{"compound": "α-Bi", "method": "PBE", "remark": "doubtful: the k-mesh, or the interpolation on it, may be too coarse", "mean density of states in a window of roughly ±0.2 eV centred on E_F [states/eV per atom]": 0.053}
{"compound": "ordered Si0.5Ge0.5", "space_group": "Iba2, No. 45", "method": "PBE", "mean density of states in a window of roughly ±0.2 eV centred on E_F [states/eV per atom]": 0.138}
{"compound": "CrWMoC2", "space_group": "R3m, No. 160", "system": "in the unit cell of TiWMoC2", "method": "r2SCAN", "mean density of states in a window of roughly ±0.2 eV centred on E_F [states/eV per atom]": 0.660, "DOS spin polarization near E_F [%]": 13.31, "maximum spin magnetic moment on a single atom [μB]": 2.026}
{"compound": "Mn2P", "space_group": "P-62m, No. 189", "method": "PBE", "mean density of states in a window of roughly ±0.2 eV centred on E_F [states/eV per atom]": 0.856, "DOS spin polarization near E_F [%]": 39.44, "maximum spin magnetic moment on a single atom [μB]": 2.508, "expt.": "ordered moment 1.68 μB (hexagonal, for Mn, 4.2 K, Mn II site)"}
{"compound": "cubic SrMoO3", "space_group": "Pm-3m", "method": "PBEsol", "mean density of states in a window of roughly ±0.2 eV centred on E_F [states/eV per atom]": 0.349, "G_VRH [GPa]": 84.05, "modulus of elasticity (Hill average) [GPa]": 221.4, "stiffness matrix element C11 [GPa]": 367.0, "stiffness matrix element C12 [GPa]": 119.5, "stiffness matrix element C44 [GPa]": 64.58, "expt.": "shear modulus 70 GPa (cubic perovskite)"}
{"compound": "Heusler MnCo2Sb", "space_group": "Fm-3m, No. 225", "method": "PBEsol", "remark": "doubtful", "mean density of states in a window of roughly ±0.2 eV centred on E_F [states/eV per atom]": 0.546, "DOS spin polarization near E_F [%]": -16.64}
{"compound": "BaAlSi", "space_group": "P-6m2, No. 187", "system": "-1.5% equibiaxial strain in (0001)", "method": "r2SCAN+D3(BJ)", "mean density of states in a window of roughly ±0.2 eV centred on E_F [states/eV per atom]": 0.460, "mean magnitude of the group velocity on the Fermi surface [10⁵ m/s]": 4.966, "E(ε) − E(0) [meV atom⁻¹]": 5.879, "average of the two in-plane principal stresses (tension taken as positive) [GPa]": -2.368}
{"compound": "SnSi3C2Ge2", "space_group": "Pm, No. 6", "system": "-0.8% equibiaxial strain in (010)", "method": "PBEsol", "mean density of states in a window of roughly ±0.2 eV centred on E_F [states/eV per atom]": 0.064, "E(ε) − E(0) [meV atom⁻¹]": 1.790, "average of the two in-plane principal stresses (tension taken as positive) [GPa]": -2.107}
{"compound": "WNbCuAl5", "space_group": "P4/mmm, No. 123", "method": "PBEsol", "mean density of states in a window of roughly ±0.2 eV centred on E_F [states/eV per atom]": 0.402}
{"compound": "TlLiOS", "space_group": "P4/nmm, No. 129", "system": "in the unit cell of LaLiOS", "method": "PBE+D3(BJ)", "remark": "doubtful", "mean density of states in a window of roughly ±0.2 eV centred on E_F [states/eV per atom]": 0.123}
{"compound": "WTiO4", "space_group": "Cmmm, No. 65", "system": "+4.5% [100] uniaxial strain", "method": "PBEsol", "mean density of states in a window of roughly ±0.2 eV centred on E_F [states/eV per atom]": 0.638}
{"compound": "C15 MgZn2", "space_group": "Fd-3m", "method": "r2SCAN", "mean density of states in a window of roughly ±0.2 eV centred on E_F [states/eV per atom]": 0.212}
{"compound": "hcp V", "space_group": "P63/mmc", "method": "PBE", "mean density of states in a window of roughly ±0.2 eV centred on E_F [states/eV per atom]": 1.831}
{"compound": "LaAgPb5", "space_group": "P4/mmm", "method": "PBE", "mean density of states in a window of roughly ±0.2 eV centred on E_F [states/eV per atom]": 0.474}
{"compound": "Re2S3Se", "space_group": "P3m1", "method": "PBE+rVV10L", "mean density of states in a window of roughly ±0.2 eV centred on E_F [states/eV per atom]": 0.833}
{"compound": "NaLuAl4", "space_group": "Pm, No. 6", "system": "in the unit cell of NaScAl4", "method": "PBEsol", "mean density of states in a window of roughly ±0.2 eV centred on E_F [states/eV per atom]": 0.439}
{"compound": "TaWSSe3", "space_group": "P3m1, No. 156", "system": "-1.2% equibiaxial strain in (11-20)", "method": "rev-vdW-DF2", "mean density of states in a window of roughly ±0.2 eV centred on E_F [states/eV per atom]": 0.431, "E(ε) − E(0) [meV atom⁻¹]": 2.141, "average of the two in-plane principal stresses (tension taken as positive) [GPa]": -1.397}
{"compound": "Zr6FeTe2", "space_group": "P-62m, No. 189", "method": "rSCAN", "mean density of states in a window of roughly ±0.2 eV centred on E_F [states/eV per atom]": 0.739}
{"compound": "Hf2WN3", "space_group": "Immm, No. 71", "system": "pressure: 12 GPa", "method": "PBE", "mean density of states in a window of roughly ±0.2 eV centred on E_F [states/eV per atom]": 0.352}
{"compound": "ZrSnS2Se2", "space_group": "P2/m, No. 10", "system": "+1.5% equibiaxial strain in (100)", "method": "PBE+D3(BJ)", "remark": "doubtful: the average over energy may be far from the value at the Fermi level itself, and can even change the other way", "mean density of states in a window of roughly ±0.2 eV centred on E_F [states/eV per atom]": 0.200}
{"compound": "Co2InNi", "space_group": "Cmmm", "method": "PBEsol", "mean density of states in a window of roughly ±0.2 eV centred on E_F [states/eV per atom]": 1.565, "mean magnitude of the group velocity on the Fermi surface [10⁵ m/s]": 1.863, "DOS spin polarization near E_F [%]": -75.08, "maximum spin magnetic moment on a single atom [μB]": 1.169}
{"compound": "ZrTi3N4", "space_group": "R-3m", "system": "-1.5% biaxial strain in the (0001) plane", "method": "LDA", "mean density of states in a window of roughly ±0.2 eV centred on E_F [states/eV per atom]": 0.393}
{"compound": "V6SiAs", "space_group": "Pm-3, No. 200", "system": "-1.5% strain along the [001] axis, no transverse cell relaxation", "method": "PBEsol", "mean density of states in a window of roughly ±0.2 eV centred on E_F [states/eV per atom]": 1.052}
{"compound": "Zr2S3Te", "space_group": "P3m1", "method": "LDA", "mean density of states in a window of roughly ±0.2 eV centred on E_F [states/eV per atom]": 0.504}